Compound  Space group  Theory  Result
Ca2 Ga1 N1  P21/m, No. 11  r2SCAN  resistivity times mean free path along worst axis 781 ×10⁻¹⁶ Ω m²
Ba2 Li1 Te5 U1  Cmc21, No. 36  r2SCAN+rVV10 shifted to the HSE06 gap  refractive index at long wavelengths 3.27; electronic permittivity 10.7; refractive index at 589 nm 2.70; birefringence at long wavelengths 0.388; birefringence at 589 nm 0.392; onset of direct absorption at 1 per μm 0.62 eV
Cu1 Ge2 Mg3  Pnma, No. 62  r2SCAN  resistivity times mean free path along worst axis 28.5 ×10⁻¹⁶ Ω m²
Pr4B4O11F2  C2/c  r2SCAN  electrons per atom (filled shells, F 2p) 5.6; band centre from the valence band top (filled shells, F 2p) -3.71 eV
Br1 Pd1 Sr2  P21/m, No. 11  r2SCAN+rVV10  energy of formation -1.21 eV/atom
Cs1 In1 Rb2 Sb2  Ibam, No. 72  r2SCAN+rVV10  field gradient Vzz (Cs) -13.7 ×10²¹ V/m²; field gradient's asymmetry (Cs) 0.14; quadrupole coupling size (Cs) 1.14 MHz; highest NQR line (Cs) 0.243 MHz; field gradient Vzz (Rb) -5.49 ×10²¹ V/m²; field gradient's asymmetry (Rb) 0.56
O6 Sn1 Te1 Zn1  P-31c, No. 163  r2SCAN  electrons per atom (filled shells, Zn 3d) 9.9; band centre from the valence band top (filled shells, Zn 3d) -3.90 eV; electrons per atom (filled shells, Sn 5s) 0.6; band centre from the valence band top (filled shells, Sn 5s) -7.09 eV; electrons per atom (filled shells, Sn 5p) 0.9; band centre from the valence band top (filled shells, Sn 5p) -4.67 eV
Au1 Gd1 Se3 Sr1  Cmcm, No. 63  r2SCAN+rVV10  distance to the next valence band of its spin 0.02 eV